{"formula": "gas-phase formation of Pt(HCOO)(CH3)(CO)2 and CH4 from Pt(CH3)2(CO)2 and HCOOH by protonolysis", "xc": "PBE0-D3(BJ)//ωB97X-D3(BJ)", "remark": "the same calculation in ωB97M-V missed its lab check on transition metals' reaction enthalpies", "enthalpy change of the reaction at 298 K [kJ mol⁻¹]": -60.4}